Compound & Symmetry & Method & Remark & Heat of formation [eV/atom] \\
\hline
Na$_3$LiPtO$_4$ & Cm & HSE06 & - & -1.14 \\
TiC2O6 & P21/c & r2SCAN+D3(BJ) & doubtful: it relaxed to a cell whose proportions differ from the given one's by over 8% & -2.00 \\
La$_2$PdAgGe$_2$ & P$\bar{6}$m2 & PBEsol & - & -0.79 \\
SrCa$_7$Ni$_4$ & P1 & r2SCAN & - & -0.06 \\
HfSnO4 & P2/c & r2SCAN & - & -2.81 \\
Heusler ScPd$_2$Pb & - & r2SCAN & - & -0.70 \\
Ca$_2$Li$_8$AsP$_3$ & Pm & PBEsol & - & -0.84 \\
Co$_2$Ru$_4$Ge$_2$Si & Amm2 & optPBE-vdW & - & -0.06 \\